With HSE, we obtain for SrOs3PtSb12 in R-3, #148 a calculated band gap of 0.58 eV.